Computed values

Cd4MnS4Se (space group I-4, tetragonal); r²SCAN+rVV10; electron mass (in the ab plane) 0.20 m_e; electron mass (along c) 0.21 m_e
InLu2Pd2 (space group P4/mbm, tetragonal); r2SCAN; unscreened plasma energy of free electrons 3.79 eV; least unscreened plasma energy over polarisations 3.32 eV; lowest plasmon 13.47 eV; plasmonic quality −ε1/ε2 at 633 nm 0.43; sunlight absorbed by an opaque piece 37 %; daylight through a 10 nm film 32 %
Ag4STe2 (space group C2/m, monoclinic); r2SCAN; mean Bader charge (Ag) 0.27 e; mean Bader charge (Te) -0.14 e; mean Bader charge (S) -0.79 e
BaMn2O3 (space group Immm, orthorhombic); r²SCAN+U; shear modulus 51.1 GPa; Young's modulus 133 GPa; Poisson ratio 0.30; density 5.75 g/cm³; hydrostatic bulk modulus 111 GPa; universal anisotropy index 0.35
Br6Cs2InTi (space group C2/m, monoclinic); r²SCAN+U+rVV10; effective density of valence states at 300 K 1.6e+20 per cm³; distance to the next valence band of its spin 0.00 eV; distance to the valence top of the other spin 0.00 eV
CuLa2S5Sn (space group Cmc2_1, orthorhombic); r2SCAN; mean Bader basin volume (La) 20.5 Å³; mean Bader basin volume (Cu) 13.1 Å³; mean Bader basin volume (Sn) 18.3 Å³; mean Bader basin volume (S) 25.0 Å³
CsOZn (space group Immm, orthorhombic); r²SCAN+rVV10; volume 26.9 Å³/atom
Au2Pd6Sb (space group C2/m, monoclinic); r2SCAN; volume 16.1 Å³/atom
AsCNb3 (space group Cmcm, orthorhombic); r2SCAN; formation energy -0.67 eV/atom
Mn3NiRh4 (space group Pmmm, orthorhombic); r2SCAN; permittivity at 633 nm (ε1) 0.60; permittivity at 633 nm (ε2) 32
Ba2CrO6Sn (space group I4/mmm, tetragonal); r²SCAN+U; hole mass (in the ab plane) 8.7 m_e; hole mass (along c) 13 m_e
H2O5Sr3V2 (space group Immm, orthorhombic); r²SCAN + SOC; orbital moments (spins along c, V) -0.032 μB; orbital moments (spins along b, V) -0.032 μB